{"formula": "IrAl", "sg": "Pm-3m", "case": "antiphase boundary on (110), with a shift of 1/2[1-11], after sliding sideways from the ideal structure", "xc": "RPBE on r²SCAN geometries", "remark": "the same calculation in r2SCAN missed its lab check", "fault energy [mJ/m²]": 437}
{"formula": "low-density a-InGaZnO4 model with ρ = 4.75 g·cm⁻³", "case": "O atom (neighbours Ga at 1.86 Å (which has 4 O), In at 2.10 Å (3 O), In at 2.19 Å (6 O); 2.96 Å from the defect) at an O vacancy holding one H (charge 0; as H on metal; the missing O was bonded to 2 In and 1 Zn; nearest metals Zn at 1.7 Å, In at 2.3 Å, In at 2.4 Å, Ga at 3.2 Å and Ga at 3.7 Å)", "xc": "LAK on r²SCAN geometries", "remark": "not checked against measurements; a learned potential made the glass; this form is never the stable one in HSE06", "isotropic ¹⁷O hyperfine coupling [MHz]": -80.0, "principal ¹⁷O hyperfine value (smallest in size) [MHz]": -70.8, "principal ¹⁷O hyperfine value (middle in size) [MHz]": -71.2, "principal ¹⁷O hyperfine value (largest in size) [MHz]": -98.1}
{"formula": "free-standing HfO2 slab (parent phase: cubic Fm-3m, orientation: (111), cation layers: 5)", "case": "at -3% biaxial strain, bare, held to its symmetry", "xc": "r²SCAN+rVV10", "remark": "not checked against measurements; keeps its phase only while its symmetry is held", "effective coordination number in cation layer 1 (counted from the surface, mean of both faces)": 7.0, "effective coordination number in cation layer 2 (counted from the surface, mean of both faces)": 7.9, "effective coordination number in cation layer 3 (counted from the surface, mean of both faces)": 7.9}
{"formula": "α-quartz SiO2(0001) with 9.7 geminal silanols per nm²", "case": "Mo atom (bonded to O and 4 Cl, and to O of the surface) of intact adsorbed MoOCl4, coverage 0.70 per nm²", "xc": "r²SCAN on r²SCAN+rVV10 geometries", "Bader charge of Mo (ground state) [e]": 2.42}
{"formula": "surface reaction CH3N_ads → CH3_ads + N_ads on single-crystal Mo(111)", "xc": "harmonic transition-state theory on rev-vdW-DF2", "remark": "this method missed its lab check on barriers", "log10 of the forward rate constant in s⁻¹ (200 °C)": 2.6, "log10 of the forward rate constant in s⁻¹ (300 °C)": 4.4, "log10 of the forward rate constant in s⁻¹ (400 °C)": 5.7, "log10 of the backward rate constant in s⁻¹ (300 °C, per site at unit coverages)": -1.9}
{"formula": "gas-phase dissociation Ta(CH2Ph)Cl4 → TaCl4 + CH2Ph", "xc": "PBE0-D3(BJ)//ωB97X-D3(BJ)", "remark": "not checked against measurements", "bond dissociation energy at 0 K [eV]": 1.99}
{"formula": "normal near-interface C-C bond in model 4 of the polar-face SiO2/4H-SiC stack", "case": "1.1 Å into the 4H-SiC from interface 1, the Si face, (0001), of 4H-SiC against SiO2, total charge +1, reaction: among the atoms of C-H-C, a step that breaks C-H and forms C-C and O-H", "xc": "r2SCAN meta-GGA", "remark": "one path at one site in one model; a more direct path may be much lower; the products have a lower arrangement; only H's modes are counted; not checked against measurements", "zero-point correction to the forward barrier (with hydrogen) [eV]": -0.106, "zero-point correction to the forward barrier (with deuterium) [eV]": -0.075, "zero-point correction to the reverse barrier (with hydrogen) [eV]": -0.146, "zero-point correction to the reverse barrier (with deuterium) [eV]": -0.104, "zero-point correction to the reaction energy (with hydrogen) [eV]": 0.041, "zero-point correction to the reaction energy (with deuterium) [eV]": 0.029}
{"formula": "O-atom loss on electron ionization of gaseous Ga(O)H (products: GaH⁺ + O + 2 e⁻)", "xc": "ωB97M-V//ωB97X-D3(BJ)", "remark": "not checked against measurements", "thermochemical threshold energy at 0 K [eV]": 12.61}
{"formula": "gas-phase reaction In(NH2)(NMe2)2 → In(NMe2)2 + NH2", "xc": "a collision-limit estimate on PBE0-D3(BJ)", "remark": "not checked against measurements", "log10 of an upper bound on the high-pressure rate constant in s⁻¹ (200 °C)": -12.7, "log10 of an upper bound on the high-pressure rate constant in s⁻¹ (300 °C)": -7.4, "log10 of an upper bound on the high-pressure rate constant in s⁻¹ (400 °C)": -3.7}
{"formula": "gaseous Mo(NtBu)(OH)2", "case": "name: (tert-butylimido)dihydroxomolybdenum", "xc": "B2GP-PLYP-D3(BJ)//ωB97X-D3(BJ)", "remark": "not checked against measurements; a ground state's spin is unsure", "vertical ionization energy [eV]": 6.85, "adiabatic ionization energy [eV]": 6.64, "vertical electron affinity [eV]": 0.17, "adiabatic electron affinity [eV]": 0.85}
{"formula": "alpha-SnO", "case": "Ta_Sn", "xc": "r²SCAN+rVV10 with HSE06 band edges", "remark": "a further charge may be stable; this method missed its lab check", "lowest stable charge [e]": 0.00}
{"formula": "amorphous In-Ga oxide (In:Ga = 1:2)", "case": "O vacancy (charge +1; the missing O was bonded to 4 In; nearest metals In at 2.2 Å, In at 2.3 Å, In at 2.3 Å, Ga at 3.3 Å and Ga at 3.6 Å)", "xc": "HSE06 hybrid DFT", "remark": "not checked against measurements; a learned potential made the glass; it may ionize in a larger cell", "energy relative to the mean of the two neighbouring charge states (positive if this form is never stable) [eV]": 0.39}
{"formula": "the gas-phase ion-pair formation e⁻ + V(vinyl)Cl3 → V(vinyl)Cl2⁺ + Cl⁻ + e⁻", "xc": "r²SCAN-D4//ωB97X-D3(BJ)", "remark": "not checked against measurements; a ground state's spin is unsure", "thermochemical threshold energy at 0 K [eV]": 7.94}
{"formula": "Co substituting for Al at the (101)[010] symmetric tilt grain boundary in θ-CuAl2", "case": "with 4.34 solute atoms per square nanometre", "xc": "DFT (PBEsol)", "remark": "a lower structure of the clean boundary exists; the functionals differ on the solute's moment", "magnetic moment of the Co solute [μB]": 0.00}
{"formula": "gaseous SiHF2Cl⁺", "case": "doublet, cation of: chlorodifluorosilane", "xc": "ωB97X-D3(BJ)", "Hirshfeld charge on the Si atom [e]": 0.73, "Hirshfeld charge on the H atom [e]": 0.03, "Hirshfeld charge on each F atom [e]": -0.11, "Hirshfeld charge on the Cl atom [e]": 0.48, "Hirshfeld spin population on the Si atom": 0.02, "Hirshfeld spin population on the H atom": 0.00}
{"formula": "a-In–Ga–Zn–O with cation ratio In:Ga:Zn = 1:1:2", "case": "Zn atom (bonded to 4 O; to 5 O without the defect; 2.42 Å from the defect) at an O vacancy (charge +2; the missing O was bonded to 1 In, 1 Ga and 2 Zn; nearest metals Zn at 2.4 Å, In at 2.5 Å, Zn at 2.7 Å, Zn at 2.9 Å and Ga at 3.0 Å)", "xc": "HSE06 on r²SCAN geometries", "remark": "such values missed their lab check; a learned potential made the glass; includes a lasting rearrangement of the glass", "quadrupole coupling C_Q of ⁶⁷Zn [MHz]": 20.9}
{"formula": "polar orthorhombic Hf0.5Zr0.5O2 with Ti substituting for 6.25% of the cations", "case": "film orientation (001), +3% biaxial strain, Hf15Zr15Ti2O64 simulation cell, one quasi-random structure", "xc": "HSE06 on r²SCAN+rVV10 geometries", "remark": "not checked against measurements", "calculated band gap (counting any defect levels) [eV]": 4.79}
{"formula": "gas-phase dissociative ionization e⁻ + GeH(vinyl) → Ge(vinyl) + H⁺ + 2 e⁻", "xc": "r²SCAN-D4//ωB97X-D3(BJ)", "remark": "not checked against measurements", "thermochemical threshold energy at 0 K [eV]": 16.45}
{"formula": "a-In–Ga–Zn–O with cation ratio In:Ga:Zn = 1:3:6", "case": "Zn atom (bonded to 4 O; 3.42 Å from the defect) at interstitial H (charge -1; as a hydroxyl; nearest metals Zn at 2.4 Å, Ga at 2.4 Å, Zn at 2.6 Å, Ga at 2.9 Å and Zn at 3.2 Å)", "xc": "HSE06 on r²SCAN geometries", "remark": "such values missed their lab check; a learned potential made the glass; it may ionize in a larger cell; metals trap two of the electrons, and in HSE06 such forms are almost never as stable as charge +1; the sign means little, as η is near 1", "quadrupole coupling C_Q of ⁶⁷Zn [MHz]": -19.9}
{"formula": "interstitial C at the Σ9 (221)[1-10] symmetric tilt grain boundary in fluorite CoSi2", "case": "lowest-energy site, one solute atom per 1.27 nm²", "xc": "r2SCAN meta-GGA", "shortest C-Si distance from the solute [Å]": 1.83, "shortest C-Co distance from the solute [Å]": 1.89, "Bader charge of the C solute [e]": -2.35, "Voronoi volume of the C solute [Å³]": 12.0}
{"formula": "clean (111) surface of copper", "case": "RuO4 adsorbed on a full inhibitor layer of 3-hexyne (bound by hexyne → C6H9* + ½ H2; 2.7 per nm²), A = 1.48 nm² per cell", "xc": "transition-state theory on optB88-vdW//r²SCAN+rVV10", "remark": "not checked against measurements; the inhibitors move aside, over an unknown barrier; with estimated vibrations", "Arrhenius activation energy of molecular desorption (250 °C) [eV]": 2.80, "log10 of the rate constant of molecular desorption in s⁻¹ (150 °C)": -16.4, "log10 of the rate constant of molecular desorption in s⁻¹ (250 °C)": -10.0, "log10 of the rate constant of molecular desorption in s⁻¹ (350 °C)": -5.6}
{"formula": "reaction Ru(Me-amd)2(CO)2* + O* → Ru(Me-amd)2(CO)* + CO2* on Ru(10-11)", "case": "Me-amd: N,N'-dimethylacetamidinate", "xc": "harmonic transition-state theory on r²SCAN+rVV10//rev-vdW-DF2", "remark": "the same calculation in rev-vdW-DF2 missed its lab check on barriers; only an estimate, as no saddle converged", "log10 of the forward rate constant in s⁻¹ (200 °C, per site at unit coverages)": -6.6, "log10 of the forward rate constant in s⁻¹ (300 °C, per site at unit coverages)": -3.1, "log10 of the forward rate constant in s⁻¹ (400 °C, per site at unit coverages)": -0.7, "log10 of the backward rate constant in s⁻¹ (300 °C, per site at unit coverages)": 0.3}
{"formula": "zinc-blende GaSb", "case": "C_Ga, q = +1, no scattering by free electrons or holes", "xc": "r²SCAN + T-matrix and Boltzmann transport", "remark": "this method missed its lab check on dopants that give free carriers; the defect's scattering is probably a little low", "lattice thermal conductivity at 300 K (1e17 defects/cm³) [W/(m K)]": 36.2, "lattice thermal conductivity at 300 K (1e18 defects/cm³) [W/(m K)]": 36.0, "lattice thermal conductivity at 300 K (1e19 defects/cm³) [W/(m K)]": 34.3, "lattice thermal conductivity at 300 K (1e20 defects/cm³) [W/(m K)]": 25.7, "lattice thermal conductivity at 300 K (1e21 defects/cm³) [W/(m K)]": 12.5}
{"formula": "amorphous Ga2O3", "case": "O atom (bonded to 2 Ga; 3.08 Å from the defect) at an O vacancy (charge +2; the missing O was bonded to 4 Ga; nearest metals Ga at 2.1 Å, Ga at 2.2 Å, Ga at 2.3 Å, Ga at 2.4 Å and Ga at 3.3 Å)", "xc": "HSE06 on r²SCAN geometries", "remark": "such values missed their lab check; a learned potential made the glass", "quadrupole coupling C_Q of ¹⁷O [MHz]": 5.03}
{"formula": "dissociation of CBr2I2⁻ into CBr2I and I⁻ in the gas phase", "xc": "ωB97M-V//ωB97X-D3(BJ)", "remark": "not checked against measurements", "dissociation energy at 0 K [eV]": 0.52}
{"formula": "wurtzite ZnO with Ca on 8.33% of the cation sites", "case": "(0001) film at +2% biaxial strain, one quasi-random Zn44Ca4O48 cell", "xc": "DFT-LDA", "remark": "not checked against measurements", "longitudinal sound speed along c at open circuit [km/s]": 5.97}
{"formula": "gaseous SiH2I2", "case": "name: diiodosilane", "xc": "B2GP-PLYP-D3(BJ)//ωB97X-D3(BJ)", "vertical ionization energy [eV]": 9.45}
{"formula": "La-doped HfO2/SiO2 on Si(001)", "case": "model's 4 O atoms bonded to four Hf in the amorphous HfO2 in a stack", "xc": "PBEsol on HSE06 geometries", "remark": "atoms' shifts narrowly missed their lab check; one small model of the interface; includes this model's interface dipole", "mean initial-state O 1s binding-energy shift (relative to the mean line inside the amorphous SiO2 on the channel's upper face) [eV]": -0.35, "lowest initial-state O 1s binding-energy shift (relative to the mean line inside the amorphous SiO2 on the channel's upper face) [eV]": -0.45, "highest initial-state O 1s binding-energy shift (relative to the mean line inside the amorphous SiO2 on the channel's upper face) [eV]": -0.27}
{"formula": "bare Cu(111) versus β-Si3N4(0001) with 6.0 OH and 6.0 NH per nm²", "case": "initial uptake of HfCl4 after the inhibitor 3-hexyne (100 Pa; a layer with a one-molecule gap in each cell wherever it stays), p_precursor = 10 Pa", "xc": "transition-state theory on optB88-vdW//r²SCAN+rVV10 (no better than guessing on published processes)", "remark": "r2SCAN+rVV10 missed its lab check on sticking probabilities; first steps on ideal surfaces, not a film's selectivity; the limits are for a further step that takes 1 s or no time; the slab has a lower form; this approach missed its lab check on selectivity; uptake on hydroxylated Si3N4 may be too low", "lower limit of log10 of the uptake rate on Cu(111) over that on hydroxylated Si3N4 (150 °C)": -8.1, "lower limit of log10 of the uptake rate on Cu(111) over that on hydroxylated Si3N4 (250 °C)": -9.6, "lower limit of log10 of the uptake rate on Cu(111) over that on hydroxylated Si3N4 (350 °C)": -4.6, "upper limit of log10 of the uptake rate on Cu(111) over that on hydroxylated Si3N4 (150 °C)": 6.5, "upper limit of log10 of the uptake rate on Cu(111) over that on hydroxylated Si3N4 (250 °C)": 6.2, "upper limit of log10 of the uptake rate on Cu(111) over that on hydroxylated Si3N4 (350 °C)": 6.0}
{"formula": "glassy Al2SiO5", "case": "reaction Al-O + H2O → Al-OH + H-O of one molecule with one Al-O bond, at one 1.7 Å bond picked for a low transition state and for a low product, with the attacked Al bonded to 4 O, and the leaving O to 2 Al at an angle of 126° to the bond, with the molecule beside it, before it reacts", "xc": "r²SCAN+rVV10", "remark": "a learned potential made the glass; other bonds change too", "Bader charge of the attacked Al [e]": 2.48, "Bader charge of the leaving O [e]": -1.60, "Bader charge of the molecule's O [e]": -1.40, "Bader charge of the transferred H [e]": 0.68}
{"formula": "amorphous Si3N4 film surface with NH2 and NH site densities of 4.3 and 4.3 nm⁻², respectively", "case": "(cyclopentadienyl)tris(dimethylamido)hafnium adsorbed on a full inhibitor layer of butanoic acid (bound by nPrCOOH + NH2* → C4H7O2* + NH3; 4.3 per nm²), less one molecule per cell,, A = 1.16 nm² per cell", "xc": "r²SCAN+rVV10", "remark": "not checked against measurements; one patch of a glass that a learned potential made; the slab has a lower form", "molecular adsorption energy (negative if bound) [eV]": -0.88}
{"formula": "dissociative electron capture by gaseous MnI(CO)2 to form the MnI(CO)⁻ anion and neutral CO", "xc": "ωB97M-V//ωB97X-D3(BJ)", "remark": "not checked against measurements; spin-contaminated", "thermochemical threshold energy at 0 K [eV]": -0.59}